Computed values

We ran r²SCAN on the (01-18) surface of Li2AgGa2 (R-3m) and found that its surface energy is 0.7 J m⁻².

We ran r²SCAN on the Li3DyPd8Sn4 (101) surface (P4/mmm) and found that its surface energy is 1.1 J m⁻².

We ran PBEsol on the Ti4O5 (001) surface (I4/m) and found that its surface energy is 1.1 J m⁻².

When the (100) surface of Fe3AuN (Pm-3m) is calculated with r²SCAN, the surface energy is 1.6 J m⁻².

When the TaSi15B8P8 (22-3) surface (C2) is calculated with r²SCAN (remark: may be polar), the surface energy is 1.5 J m⁻².

When the Ra2AuScO4 (100) surface (P4/mmm) is calculated with r²SCAN, the surface energy is 0.9 J m⁻².

We ran r2SCAN+rVV10 on the MgAgAs-type PrPtBi (331) surface and found that its surface energy is 1.4 J m⁻².

When the BeCdSn2P4 (101) surface (I-4) is calculated with r²SCAN (remark: may be polar), the surface energy is 0.9 J m⁻².

When the (0001) surface of NbS (P-6m2) is calculated with r2SCAN+rVV10, the surface energy is 1.4 J m⁻².

We ran r2SCAN+rVV10 on the Ag2InAlTe4 (211) surface (I-4) and found that its surface energy is 0.5 J m⁻².

When the (001) surface of YPt8P2 (C2/m) is calculated with r²SCAN, the surface energy is 1.2 J m⁻².

When the (110) surface of AgIn5S8 (F-43m) is calculated with r²SCAN, the surface energy is 0.5 J m⁻².